According to r²SCAN, Ru substituting for Al at the Σ5 (310)[001] symmetric tilt grain boundary in RhAl with the CsCl structure (one Al atom replaced by solute per 0.84 nm² of GB, 1.9 Å from the boundary plane) (remark: not checked against measurements; a lower, rearranged form isn't counted) has an impurity segregation energy with respect to a substitutional lattice site in bulk RhAl (negative if bound) of -0.53 eV.